DFT results

Formula  Symmetry  Case  Method  Remark  Calculated band gap [eV]
SrAs2Se4  P1, No. 1  -  evGW0@r2SCAN  -  2.00
BaGeO  R-3m, No. 166  -  vdW-DF2  -  0.00
YAg2  I4/mmm, No. 139  -  optPBE-vdW  -  0.00
Mg5CdHfO8  Immm, No. 71  -  r2SCAN meta-GGA  -  3.98
AlB2-type ZrB2  -  +6.75% shear strain between [11-20] and [1-100]  HSE12+SOC  -  0.00
Sr2ScO3H  I4mm, No. 107  on the lattice of Sr2AlO3H  DD-r2SCANH  -  6.29
La6InAgZn4  I4/mmm  -  r2SCAN meta-GGA  -  0.00
ordered Al0.25Ga0.75P  P3m1, No. 156  +3.6% shear strain between [0001] and [1-100]  HSE06 hybrid DFT  -  2.07
VFeF6  R-3, No. 148  +1% biaxial strain in the (0001) plane  HSE12  doubtful  3.47
cubic BaFeO3  Pm-3m, No. 221  -1.2% biaxial strain in the (111) plane  HISS  -  0.00
CuNiGe3O8  Cm  -0.75% biaxial strain in the (100) plane  HSE06 hybrid DFT  -  3.58
Ge2SeTe  R3m  -1.5% uniaxial strain along [1-100]  r2SCAN0  -  0.84
ilmenite-type NiTiO3  -  +3% uniaxial strain along [1-100]  DFT-LDA  not the ground state  0.53
CdZn2HgSeTe3  Cm, No. 8  +2% biaxial strain in the (001) plane  DFT-LDA  doubtful: the gap is so narrow that the bands may be crossed or inverted  0.07
Ge2BiSbTe5  R3m, No. 160  -  r2SCAN+rVV10  -  0.29
NaGaSeTe  I2_12_12_1, No. 24  -  HSE06 hybrid DFT  -  2.55